DFT results

orthorhombic Pd13Mg3 (space group Amm2)
functional: r²SCAN
density of states at the Fermi energy: 0.87 per eV per atom

orthorhombic Sn3Ca5Sr2N2 (space group Cmmm)
functional: r²SCAN
density of states at the Fermi energy: 0.10 per eV per atom

orthorhombic In3PtCa (space group Pnma)
functional: r²SCAN
density of states at the Fermi energy: 0.26 per eV per atom

CaYGa2Al2 (space group P-3m1)
functional: r²SCAN
density of states at the Fermi energy: 0.32 per eV per atom